Simulation summary

formula	space group	functional	electronic mean free path ℓ at room temperature from r²SCAN, with any spin–orbit coupling correction included [nm]	electron-phonon resistivity ρe-ph at room temperature [μΩ·cm]	line resistivity at 8 nm linewidth and 300 K (square cross-section, r2SCAN with any spin-orbit coupling correction) [μΩ·cm]	electron Drude lifetime τD at room temperature from r2SCAN, with spin–orbit correction if any [fs]	r2SCAN electrical resistivity anisotropy ratio (max/min, including any SOC correction)	minimum over directions of the phonon-limited resistivity ρ at room temperature (r2SCAN, with SOC correction if any) [μΩ·cm]
TaW3	No. 225	the Boltzmann equation for a metal (on r2SCAN's electron-phonon coupling, with PBEsol's spin-orbit correction)	23.2	5.05	21.3	22.2	1.00	5.05